DFT results

crystal & symmetry & system & method & remark & ΔE_f [eV] \\
\hline
4H-Ge & P63/mmc & neutral point defect v_Ge (site 1 of 2), 72-atom cell, from the pure elements & PET-OMAD-S (machine-learned potential) & - & 1.91 \\
TaMoS2Se2 & P3m1 & neutral point defect v_S (next to 3 Mo), 24-atom cell, from the pure elements & MACE-MPA-0 (machine-learned potential) & doubtful: it includes the strain energy of another functional's geometry & 2.65 \\
Pb3ZrTi2O9 & P4mm & neutral O vacancy (site 2 of 6), 30-atom cell, from the pure elements & DFT (PBE) & doubtful: it includes the strain energy of another functional's geometry & 4.97 \\
NbWTe4 & P-6m2 & neutral point defect W_Te (next to 3 Nb), 24-atom cell, from the pure elements & DFT (LDA) & doubtful: it includes the strain energy of another functional's geometry & 3.88 \\
GeSi2N4 & I-42d & neutral Si-on-Ge antisite, 28-atom cell, from the pure elements & MACE-MPA-0 (machine-learned potential) & - & -2.30 \\
ordered Sc0.5In0.5N & P3m1 & neutral point defect Sc_In (site 1 of 3), 36-atom cell, from the pure elements & DFT (LDA) & doubtful: it includes the strain energy of another functional's geometry & -4.40 \\
ordered MoS0.5Te1.5 & P3m1 & neutral point defect H_i, 24-atom cell, from the pure elements & PET-OMat-S (machine-learned potential) & doubtful: it includes the strain energy of another functional's geometry & 0.17 \\
Ga5AlN4P2 & P3m1 & neutral point defect N_i, 36-atom cell, from the pure elements & DFT (PBE) & - & 1.78 \\
ordered GaTe0.5Se0.5 & P3m1 & neutral point defect Ga_Te (site 2 of 2), 32-atom cell, from the pure elements & DFT (LDA) & doubtful: it includes the strain energy of another functional's geometry & 2.23 \\
ZrMoS3Te & P3m1 & neutral point defect Zr_Mo, 24-atom cell, from the pure elements & DFT (LDA) & doubtful: it includes the strain energy of another functional's geometry & -1.86 \\
Li2Si & R-3m & neutral Si vacancy, 24-atom cell, Si-rich & revPBE & doubtful: it includes the strain energy of another functional's geometry & 1.03 \\
Mg3Pt2Al & Fd-3m & neutral point defect v_Mg, 24-atom cell, from the pure elements & DFT (PBE) & doubtful: it includes the strain energy of another functional's geometry & 1.91 \\
In3Ga3Al2N8 & Cm & neutral point defect v_Ga (site 2 of 3), 32-atom cell, from the pure elements & PET-OMat-S+D3(BJ) (machine-learned potential) & - & 6.98 \\
Zn3S2Se & I-4m2 & neutral Se vacancy, under -1.5% of biaxial strain in the (001) plane, 30-atom cell, from the pure elements & DFT (LDA) & doubtful: it includes the strain energy of another functional's geometry & 3.53 \\
K2PdH4 & I4/mmm & neutral point defect v_K, 35-atom cell, from the pure elements & DFT (PBEsol) & - & 1.23 \\
ordered Ga0.5Al0.5P & P3m1 & neutral point defect P_Ga, 36-atom cell, from the pure elements & SevenNet-0 (machine-learned potential) & - & 1.29 \\
Zn2La & Fd-3m & neutral point defect v_Zn, 24-atom cell, Zn-rich & DFT (PBEsol) & doubtful: it includes the strain energy of another functional's geometry & 1.52 \\
Y2Sc2InN5 & R3m & neutral point defect Sc_Y (site 2 of 2), 30-atom cell, from the pure elements & MACE-MPA-0 (machine-learned potential) & - & -0.38 \\
RbKMg2F6 & P4/mmm & neutral point defect K_Mg, 30-atom cell, from the pure elements & PBE+D3(BJ) & doubtful: it includes the strain energy of another functional's geometry & 7.73 \\
Al2CS & R-3m & neutral S-on-Al antisite, 28-atom cell, from the pure elements & DFT (PBE) & doubtful: it includes the strain energy of another functional's geometry & 3.51 \\
MoAl12 & Im-3 & neutral point defect Mo_Al, 26-atom cell, Al-rich & DFT (LDA) & doubtful: it includes the strain energy of another functional's geometry & 2.28 \\
AgHF2 & R-3m & neutral point defect F_i, 52-atom cell, from the pure elements & DFT (PBE) & - & -0.96 \\
CuH2AsO4 & Pna21 & neutral H vacancy (site 1 of 2), 32-atom cell, from the pure elements & r²SCAN+D4 & doubtful: it includes the strain energy of another functional's geometry & 0.79 \\
YScIn2N4 & Pmmm & neutral point defect N_i, 32-atom cell, from the pure elements & DFT (PBEsol) & - & 2.10 \\
ordered GaAs0.6Sb0.4 & Cm & neutral point defect v_Sb (site 2 of 2), 30-atom cell, from the pure elements & DFT (PBEsol) & doubtful & 2.44 \\
ZrSnSe4 & P-3m1 & neutral point defect v_Se (next to 3 Sn), 24-atom cell, from the pure elements & DFT (LDA) & doubtful: it includes the strain energy of another functional's geometry & 1.44 \\
InAlAsSb & P3m1 & neutral As vacancy, 36-atom cell, from the pure elements & LAK & doubtful: it includes the strain energy of another functional's geometry & 1.79 \\
KCaCO3F & P-6m2 & neutral point defect v_O, 28-atom cell, from the pure elements & MACE-MPA-0 (machine-learned potential) & - & 4.44 \\
orthorhombic Ba2SiO4 & Pnma & neutral Ba vacancy (20-fold site), 28-atom cell, from the pure elements & r²SCAN+D4 & - & 9.36 \\
PbSnSTe & R3m & neutral point defect v_Sn, 28-atom cell, from the pure elements & DFT (PBE) & doubtful: it includes the strain energy of another functional's geometry & 0.55 \\
PtTe & R-3m & neutral point defect Pt_Te, 28-atom cell, Pt-rich & r²SCAN+rVV10 & doubtful: it includes the strain energy of another functional's geometry & 1.63 \\
ordered In0.5Al1.5O3 & R3 & neutral point defect v_O (4-fold site), 40-atom cell, from the pure elements & DFT (r2SCAN) & doubtful: it includes the strain energy of another functional's geometry & 5.29 \\